Crystal & Space group & Case & Theory & Substitution energy [eV] \\
\hline
Ga₆N₅P & P3m1 & oxygen-on-nitrogen substitution (site 2 of 5), 1 of 15 replaced & r2SCAN & -0.66 \\